DFT results

compound & symmetry & case & theory & remark & γ$_{surf}$ [J m⁻²] & experimental value \\
\hline
alpha-LaC$_{2}$ & - & (110) face, film thickness 13.8 Å & DFT-PBEsol & - & 0.64 & - \\
Cu3Sn & P63/mmc & (0001) surface, 8.6 Å film & DFT-PBE & - & 0.87 & - \\
Mn$_{2}$PAs & Pmc2$_{1}$, No. 26 & (010) face, film thickness 5.9 Å & PET-OMat-S (machine-learned potential) & - & 1.75 & - \\
LaMnSi$_{2}$ & Cmcm, No. 63 & (001) face, film thickness 6.0 Å & DFT-PBE & - & 1.32 & - \\
TaTiSi$_{2}$ & Pmc2$_{1}$, No. 26 & (010) face, film thickness 5.0 Å & r²SCAN+SOC & doubtful: it includes the strain energy of another functional's geometry & 2.63 & - \\
Heusler TiFe$_{2}$Sn & Fm$\bar{3}$m, No. 225 & (110) face, film thickness 4.2 Å & DFT-PBE & doubtful & 1.74 & - \\
rutile TiO$_{2}$ & P4$_{2}$/mnm, No. 136 & (100) face, film thickness 6.9 Å & MACE-MPA-0 (machine-learned potential) & - & 0.66 & TiO2 (rutile, P42/mnm): mean surface energy = 2.2 J/m² (surface enthalpy) \\
stishovite (SiO$_{2}$) & P4$_{2}$/mnm, No. 136 & (100) face, film thickness 8.4 Å & PET-OMat-S (machine-learned potential) & - & 1.00 & SiO2 (amorphous): mean surface energy = 0.259 J/m² (296 K, surface in air, HF solution calorimetry) \\